Calculated properties

formula & symmetry & case & method & remark & surface energy [J m⁻²] \\
\hline
hexagonal TaSi$_2$(11$\bar{2}$0) & - & film 7.9 angstroms in thickness & GGA-PBEsol & - & 2.51 \\
CuSr$_2$(010) & Pnma, #62 & film 6.4 angstroms in thickness & r2SCAN+SOC & doubtful: it includes the strain energy of another functional's geometry & 0.55 \\
Co$_3$Ti$_2$Y(110) & P4/mmm, #123 & film 4.2 angstroms in thickness & BEEF-vdW & doubtful: it includes the strain energy of another functional's geometry & 1.50 \\
In$_4$Pd$_2$YLa(010) & Amm2, #38 & film 9.1 angstroms in thickness & r2SCAN+D3(BJ)-ATM & doubtful: it includes the strain energy of another functional's geometry & 1.24 \\